Calculated properties

Within r2SCAN+rVV10, Pr-doped m-ZrO₂ (P21/c), 18.8 cat% Pr, with 4.69% compensating O vacancies (cell and ions relaxed to zero stress, single Zr₂₆Pr₆O₆₁ SQS cell) (remark: not checked against measurements) is found to have an average high-frequency dielectric constant ε_∞ of 4.71.
tetragonal (P42/nmc) HfO2 with Al on 12.5% of the cation sites and W on 6.25% of the cation sites (stress-free, one quasi-random Hf26Al4W2O64 cell) was studied in DFT (PBEsol) (remark: not checked against measurements; the tetragonal cell is distorted, and is tetragonal only on average), where its average high-frequency dielectric constant ε_∞ equals 5.06.
Within r2SCAN meta-GGA, Sr-Nb co-doped m-HfO₂ (P21/c), 3.12 cat% Sr and 6.25 cat% Nb (cell and ions relaxed to zero stress, single Hf₂₉Nb₂SrO₆₄ SQS cell) (remark: not checked against measurements) is found to have an average high-frequency dielectric constant ε_∞ of 4.64.
Within DFT (PBEsol), t-phase (P42/nmc) HfO₂ with Mg dopants on 3.12% of cation sites and both compensating (1.56%) and uncompensated (3.12%) vacancies on the O sublattice (cell and ions relaxed to zero stress, single Hf₃₁MgO₆₁ SQS cell) (remark: not checked against measurements; the tetragonal cell is distorted, and is tetragonal only on average; the cell is held, and may deform if free; the atoms moved further after the cell was relaxed, which leaves some stress) is found to have an average high-frequency dielectric constant ε_∞ of 5.46.
Within r2SCAN+rVV10, tetragonal P42/nmc HfO₂ with Y and Mo substituting 12.5% and 6.25% of the cations, respectively (cell and ions relaxed to zero stress, single Hf₂₆Y₄Mo₂O₆₄ SQS cell) (remark: not checked against measurements; the tetragonal cell is distorted, and is tetragonal only on average) is found to have an average high-frequency dielectric constant ε_∞ of 4.82.
P21/c Hf₀.₅Zr₀.₅O₂ co-doped with 6.25% Al on the cation sublattice and 3.12% H on the anion sublattice (cell and ions relaxed to zero stress, single Hf₁₅Zr₁₅Al₂O₆₂H₂ SQS cell) was studied in HSE06 hybrid DFT (remark: not checked against measurements), where its average high-frequency dielectric constant ε_∞ equals 4.34.
monoclinic (P21/c) ZrO2 with Ho on 6.25% of the cation sites and compensating vacancies on 1.56% of the O sites (stress-free, one quasi-random Zr30Ho2O63 cell) was studied in DFT (PBEsol) (remark: not checked against measurements), where its average high-frequency dielectric constant ε_∞ equals 5.20.
tetragonal P42/nmc HfO₂ with Al and W substituting 6.25% and 3.12% of the cations, respectively (cell and ions relaxed to zero stress, single Hf₂₉Al₂WO₆₄ SQS cell) was studied in r2SCAN+rVV10 (remark: not checked against measurements; the tetragonal cell is distorted, and is tetragonal only on average), where its average high-frequency dielectric constant ε_∞ equals 4.69.
Within DFT (PBEsol), monoclinic P21/c Hf₀.₂₅Zr₀.₇₅O₂ doped with 3.12% Ti on the cation sites (cell and ions relaxed to zero stress, single Zr₂₄Hf₇TiO₆₄ SQS cell) (remark: not checked against measurements) is found to have an average high-frequency dielectric constant ε_∞ of 5.29.
Within HSE06 hybrid DFT, P21/c Hf₀.₅Zr₀.₅O₂ co-doped with 12.5% Ta on the cation sublattice and 6.25% N on the anion sublattice (cell and ions relaxed to zero stress, single Hf₁₄Zr₁₄Ta₄O₆₀N₄ SQS cell) (remark: not checked against measurements) is found to have an average high-frequency dielectric constant ε_∞ of 4.68.
polar orthorhombic ZrO₂ (space group Pca2_1) with 3.12% of the cations replaced by Ba and 3.12% by Mo (cell and ions relaxed to zero stress, single Zr₃₀BaMoO₆₄ SQS cell) was studied in DFT-LDA (remark: not checked against measurements), where its average high-frequency dielectric constant ε_∞ equals 5.64.
Within r2SCAN+rVV10, La-W co-doped m-Hf₀.₅Zr₀.₅O₂ (P21/c), 6.25 cat% La and 3.12 cat% W (cell and ions relaxed to zero stress, single Zr₁₅Hf₁₄La₂WO₆₄ SQS cell) (remark: not checked against measurements) is found to have an average high-frequency dielectric constant ε_∞ of 4.81.